Computed values

amorphous alumina covered by Co3Nb was studied in r2SCAN with HSE06 band edges (remark: a learned potential made the glass; doubtful), where its hole barrier equals 3.998 eV. Within r2SCAN+rVV10 with HSE06 band edges, lead iodide (0001) [4H polytype] with a nickel germanide (101) overlayer (remark: this method failed a lab check: a barrier's change between two metals on one substrate) is found to have a hole barrier of 2.08 eV. amorphous silica covered by CoY was studied in r2SCAN with HSE06 band edges (remark: a learned potential made the glass; doubtful), where its hole barrier equals 6.176 eV. amorphous hafnium oxide covered by crystalline YZrN2, with 2 interfacial O atoms per nm² was studied in r2SCAN with HSE06 band edges (remark: a learned potential made the glass; doubtful), where its hole barrier equals 4.268 eV. amorphous Mg0.6Si0.4O1.02N0.25 on GaN was studied in r2SCAN with hybrid band edges (remark: a learned potential made the glass), where its hole barrier equals 0.262 eV. Within r2SCAN with HSE06 band edges, amorphous zirconia covered by Al3Hf (remark: a learned potential made the glass; doubtful) is found to have a hole barrier of 4.223 eV. Within r2SCAN with HSE06 band edges, Co3Ru on amorphous HfO2 (remark: a learned potential made the glass; doubtful) is found to have a hole barrier of 3.569 eV. amorphous alumina covered by crystalline Ru3Pd, with 7 interfacial O atoms per nm² was studied in r2SCAN with HSE06 band edges (remark: a learned potential made the glass; doubtful), where its hole barrier equals 2.404 eV.